Simulation summary

Q: What does DFT (r2SCAN) give for a neutral O vacancy in MnGa2O4 (space group I-4) (35-atom cell)?
A: The average nearest-neighbor outward relaxation at the defect site is -0.144 Å and the maximum host-atom displacement Δr_max is 0.348 Å.

Task: estimate the DFT (r2SCAN) result for a neutral Cu-on-As antisite (Cu(As)) in CuIn3As2Se2 (space group P-4m2) (periodic cell with 32 atoms).
Answer: average nearest-neighbor outward relaxation at the defect site -0.081 Å and maximum host-atom displacement Δr_max 0.089 Å

Task: estimate the DFT (r2SCAN) result for a neutral vacant Te site (Va(Te)) (site 1 of 4) in MgCd7Se3Te5 (space group Cm) (periodic cell with 32 atoms).
Answer: average nearest-neighbor outward relaxation at the defect site -0.315 Å and maximum host-atom displacement Δr_max 1.076 Å

Q: What does r2SCAN+D3(BJ) give for a neutral Se-on-Te antisite (Se(Te)) in ordered MoSe1.5Te0.5 (space group Pm) (periodic cell with 24 atoms)?
A: The average nearest-neighbor outward relaxation at the defect site is -0.021 Å and the maximum host-atom displacement Δr_max is 0.058 Å.

Q: What does DFT (r2SCAN) give for a neutral vacant Ag site (Va(Ag)) (next to 6 Ag and 6 Al) in Ag5Al4 (space group I4/mmm) (periodic cell with 27 atoms)?
A: The average nearest-neighbor outward relaxation at the defect site is -0.043 Å and the maximum host-atom displacement Δr_max is 0.099 Å.

Task: estimate the DFT (r2SCAN) result for a neutral vacant Mg site (Va(Mg)) in MgMo4Ir5 (space group P4/mmm) (periodic cell with 40 atoms).
Answer: average nearest-neighbor outward relaxation at the defect site -0.022 Å and maximum host-atom displacement Δr_max 0.094 Å

Q: What does DFT (r2SCAN) give for a neutral vacant Pd site (Va(Pd)) (next to 10 Pd and 2 Zn) in Pd5Zn (space group P-62m) (periodic cell with 36 atoms)?
A: The average nearest-neighbor outward relaxation at the defect site is -0.041 Å and the maximum host-atom displacement Δr_max is 0.074 Å.

Q: What does DFT (r2SCAN) give for a neutral Nb-on-V antisite in Ta4Nb3V (space group P4/mmm) (32-atom cell)?
A: The average nearest-neighbor outward relaxation at the defect site is 0.043 Å and the maximum host-atom displacement Δr_max is 0.043 Å.

Q: What does DFT (r2SCAN) give for a neutral vacant Cd site (Va(Cd)) (next to 4 S) in MgCd4S3Te2 (space group I-4m2) (periodic cell with 30 atoms)?
A: The average nearest-neighbor outward relaxation at the defect site is -0.006 Å and the maximum host-atom displacement Δr_max is 0.222 Å.

Q: What does DFT (PBEsol) give for a neutral Mg-on-Mo antisite (Mg(Mo)) in MgMoF6 (space group R-3) (periodic cell with 32 atoms)?
A: The average nearest-neighbor outward relaxation at the defect site is 0.107 Å and the maximum host-atom displacement Δr_max is 0.174 Å.

Task: estimate the DFT (r2SCAN) result for a neutral vacant Au site (Va(Au)) (site 2 of 3) in Au5Cu3 (space group Cmmm) (periodic cell with 32 atoms).
Answer: average nearest-neighbor outward relaxation at the defect site -0.051 Å and maximum host-atom displacement Δr_max 0.139 Å

Q: What does DFT (r2SCAN) give for a neutral N vacancy (site 2 of 5) in InAl5N5P (space group Cm) (36-atom cell)?
A: The average nearest-neighbor outward relaxation at the defect site is 0.053 Å and the maximum host-atom displacement Δr_max is 0.094 Å.

Task: estimate the DFT (r2SCAN) result for a neutral Ca-on-Y antisite (Ca(Y)) in SrCa2YPt (space group P4/mmm) (periodic cell with 30 atoms).
Answer: average nearest-neighbor outward relaxation at the defect site 0.060 Å and maximum host-atom displacement Δr_max 0.060 Å

Task: estimate the DFT (PBEsol) result for a neutral Cl-on-Br antisite (Cl(Br)) in ordered LiCl0.75Br0.25 (space group Pm-3m) (periodic cell with 32 atoms).
Answer: average nearest-neighbor outward relaxation at the defect site -0.068 Å and maximum host-atom displacement Δr_max 0.068 Å

Q: What does r2SCAN+rVV10 give for a neutral vacant Sb site (Va(Sb)) (site 2 of 3) in Sn2BiSb3Te8 (space group Cm) (periodic cell with 42 atoms)?
A: The average nearest-neighbor outward relaxation at the defect site is 0.050 Å and the maximum host-atom displacement Δr_max is 0.291 Å.

Task: estimate the DFT (r2SCAN) result for a neutral Si vacancy (site 3 of 3) in CoSi4 (space group P3121) (30-atom cell).
Answer: average nearest-neighbor outward relaxation at the defect site -0.025 Å and maximum host-atom displacement Δr_max 0.262 Å

Q: What does DFT (r2SCAN) give for a neutral As-on-In antisite (As(In)) in InAlAsSb (space group P3m1) (periodic cell with 36 atoms)?
A: The average nearest-neighbor outward relaxation at the defect site is -0.010 Å and the maximum host-atom displacement Δr_max is 0.040 Å.

Q: What does DFT (r2SCAN) give for a neutral vacant Ge site (Va(Ge)) (site 3 of 7) in ordered Ge3.5Si3.5C (space group Cm) (periodic cell with 32 atoms) (remark: doubtful: a label or description may not fit the structure that was computed)?
A: The average nearest-neighbor outward relaxation at the defect site is -0.572 Å.

Q: What does DFT (r2SCAN) give for a neutral vacant As site (Va(As)) in CaAsN (space group P21/m) (periodic cell with 48 atoms)?
A: The average nearest-neighbor outward relaxation at the defect site is 0.201 Å and the maximum host-atom displacement Δr_max is 0.204 Å.

Q: What does DFT (r2SCAN) give for a neutral vacant vanadium site (Va(V)) (next to 4 C and 2 N) in Hf2V2C3N (space group Pmmm) (periodic cell with 32 atoms)?
A: The average nearest-neighbor outward relaxation at the defect site is 0.134 Å and the maximum host-atom displacement Δr_max is 0.188 Å.

Task: estimate the DFT (r2SCAN) result for a neutral vacant Pt site (Va(Pt)) in IrPt (space group P4/nmm) (periodic cell with 32 atoms).
Answer: average nearest-neighbor outward relaxation at the defect site -0.057 Å and maximum host-atom displacement Δr_max 0.091 Å

Q: What does DFT (r2SCAN) give for a neutral vacant Rb site (Va(Rb)) in CsRb2Ag3Bi2 (space group R-3m) (periodic cell with 32 atoms)?
A: The average nearest-neighbor outward relaxation at the defect site is -0.061 Å and the maximum host-atom displacement Δr_max is 0.780 Å.

Q: What does DFT (r2SCAN) give for a neutral vacant Te site (Va(Te)) (next to 3 Ca and 3 Sr) in Sr2Ca3LaTe6 (space group C2/m) (periodic cell with 36 atoms)?
A: The average nearest-neighbor outward relaxation at the defect site is -0.052 Å and the maximum host-atom displacement Δr_max is 0.074 Å.

Q: What does DFT (r2SCAN) give for a neutral vacant Pt site (Va(Pt)) in SrPt2Zn4 (space group P42/mnm) (periodic cell with 28 atoms)?
A: The average nearest-neighbor outward relaxation at the defect site is -0.001 Å and the maximum host-atom displacement Δr_max is 0.105 Å.

Task: estimate the DFT (r2SCAN) result for a neutral Co-on-Al antisite (Co(Al)) (11-fold site) in NbCoAl5 (space group P4/mmm) (periodic cell with 28 atoms).
Answer: average nearest-neighbor outward relaxation at the defect site -0.085 Å and maximum host-atom displacement Δr_max 0.320 Å

Q: What does r2SCAN+D3(BJ) give for a neutral vacant Hf site (Va(Hf)) (site 1 of 2) in ordered Hf0.8Ti0.2S2 (space group P-3m1) (periodic cell with 45 atoms)?
A: The average nearest-neighbor outward relaxation at the defect site is -0.251 Å and the maximum host-atom displacement Δr_max is 0.923 Å.

Q: What does DFT (r2SCAN) give for a neutral vacant Sb site (Va(Sb)) (site 2 of 4) in InGa5Sb6 (space group R3) (periodic cell with 24 atoms)?
A: The average nearest-neighbor outward relaxation at the defect site is -0.405 Å and the maximum host-atom displacement Δr_max is 2.071 Å.

Task: estimate the DFT (r2SCAN) result for a neutral Mn-on-Nb antisite (Mn(Nb)) in Nb6MnRh (space group Pm-3) (periodic cell with 32 atoms).
Answer: average nearest-neighbor outward relaxation at the defect site -0.020 Å and maximum host-atom displacement Δr_max 0.044 Å

Q: What does DFT (r2SCAN) give for a neutral vacant Ga site (Va(Ga)) (next to 3 As and 1 Sb) in In4Ga3As6Sb (space group R3m) (periodic cell with 42 atoms)?
A: The average nearest-neighbor outward relaxation at the defect site is -0.170 Å and the maximum host-atom displacement Δr_max is 0.542 Å.

Q: What does DFT (r2SCAN) give for a neutral vacant P site (Va(P)) in Ti6BP2 (space group P-62m) (periodic cell with 27 atoms)?
A: The average nearest-neighbor outward relaxation at the defect site is 0.023 Å and the maximum host-atom displacement Δr_max is 0.091 Å.

Task: estimate the DFT (r2SCAN) result for a neutral vacant Fe site (Va(Fe)) in TiFeCoGa (space group F-43m) (periodic cell with 32 atoms).
Answer: average nearest-neighbor outward relaxation at the defect site -0.051 Å and maximum host-atom displacement Δr_max 0.076 Å

Q: What does DFT (r2SCAN) give for a neutral Na-on-Ba antisite (Na(Ba)) in Na3Ba3PBi2 (space group P31m) (periodic cell with 27 atoms)?
A: The average nearest-neighbor outward relaxation at the defect site is -0.053 Å and the maximum host-atom displacement Δr_max is 0.163 Å.